Simulation summary

formula; system; method; remark; result
aqueous Al(OH)F(H2O)-OAl(OH)2(H2O) + HCl reaction (Al–O cleavage, Al2O3 cluster model); microsolvated by 3 additional H2O, c(preassociated etchant) = 1 mol/L, entering ligand first adds to the metal center; ωB97M-V/SMD//B3LYP-D4; "this method missed its lab check; includes the metal's uptake of water; the metal may hold too few waters; forms with a further bridge, which can be much lower, were left out"; ΔG_TS2 relative to the free reactants (Al-O breaking, T = 25 °C) -6.5 kJ mol⁻¹
slab model of the tetragonal Hf0.5Zr0.5O2 (101) surface (P42/nmc, free-standing, 6 cation layers); indexed on a 3.6 × 3.6 × 5.2 Å cell, Hf and Zr in alternate planes, 1×2 cell, bare, doped with 2 Y for Hf and 1 O vacancy per 90 Å² cell, dopants in the middle layers; r2SCAN+rVV10; not checked against measurements; "effective coordination number averaged over Y sites 7.85; mean Y bond distance 2.329 Å; average Bader charge of Y 2.26 e; distance between the two closest Y atoms 7.23 Å; minimum distance between Y and the oxygen vacancy 4.12 Å; avg. bond-vector change (far from dopants) 0.13 Å"